We ran r2SCAN on LaFe2GeP [I4mm, #107] and found that its ΔEf is -0.66 eV per atom.
We ran HSE06 on Mg2HfZrN4 [R-3m, #166] and found that its ΔEf is -1.50 eV per atom.
When EuHf(BO3)2 [R-3] is calculated with r2SCAN, the ΔEf is -3.16 eV per atom.
We ran r2SCAN on BeCO3 [P42/mnm] and found that its ΔEf is -2.01 eV per atom. Experiment gives BeCO3 (phase not stated) a formation enthalpy of -245 kcal/mol, or -2.12 eV/atom (298.15 K).
When Ba2MgF6 [I4/m, #87] is calculated with r²SCAN0, the ΔEf is -4.11 eV per atom.
We ran PBE on antiperovskite Fe3SnN and found that its ΔEf is 0.00 eV per atom.
We ran r²SCAN+rVV10 on Ba2Cd3Al [R-3m] and found that its ΔEf is -0.28 eV per atom.
We ran r²SCAN+rVV10 on lutetium(III) selenide [C2/m, #12] and found that its ΔEf is -2.03 eV per atom.
When ScWRe2B2 [P-62m, #189] (spin-restricted) is calculated with r2SCAN, the ΔEf is -0.39 eV per atom.
We ran r2SCAN on Sr3Mn2P4 [C2/m, #12] and found that its ΔEf is -0.99 eV per atom.
We ran r²SCAN+U+rVV10 on Mn2FeO3F [Ima2, #46] and found that its ΔEf is -2.06 eV per atom.
We ran r²SCAN+U on CrMoCl6 [P-62m, #189] and found that its ΔEf is -1.32 eV per atom.